| formula | symmetry | system | method | ΔE_f [eV atom⁻¹] |
|---|---|---|---|---|
| tetragonal SrPbS2 | I4_1/amd | - | r2SCAN+rVV10 | -1.58 |
| tetragonal Cu9Ga13S24 | P-4 | - | HSE06+D3 | -0.74 |
| tetragonal Cu6P2S | I4/mmm | - | DFT (r2SCAN) | -0.13 |
| orthorhombic MoRuSi | Pnma | - | DFT (r2SCAN) | -0.40 |
| orthorhombic TaNbSe2Br2 | Pmn2_1 | - | optB86b-vdW | -0.87 |
| hexagonal KMg2F5 | P-62m | - | DFT (r2SCAN) | -3.55 |
| Cd(NH3)I | R-3m | - | HSE06+D3 | -0.39 |
| cubic In7GeIrO8 | F-43m | - | DFT (r2SCAN) | -1.53 |
| trigonal Pa2C2O | P-3m1 | - | DFT (r2SCAN) | -1.33 |
| hexagonal HfZr2CdB4 | P-6m2 | - | DFT (r2SCAN) | -0.81 |
| MgTiTeO6 | P312 | - | DFT (r2SCAN) | -2.25 |
| rhombohedral Rb2LiAlF6 | R-3m | - | DFT (r2SCAN) | -3.46 |
| rhombohedral Ta2HSe4 | R3m | - | DFT (r2SCAN) | -0.89 |
| triclinic Sb3AsO6 | P-1 | - | r2SCAN+rVV10 | -1.40 |
| orthorhombic Y2WRuB4 | Pmn2_1 | - | DFT (r2SCAN) | -0.54 |
| trigonal Li3AgCr2O8 | P-3 | no spin | DFT (r2SCAN) | -1.86 |